Simulation summary

Crystal, Symmetry, Functional, Density [g/cm^3], Average nearest-neighbor distance ⟨dNN⟩ [Å], Cell parameter a [Å], Lattice parameter c [Å], Mean bond length between the Ti site and its 6 nearest neighbours [Å]
LiAlTi2O6, "P4/mmm, tetragonal", DFT-PBE, 3.369, 2.039, 3.844, 7.527, 1.923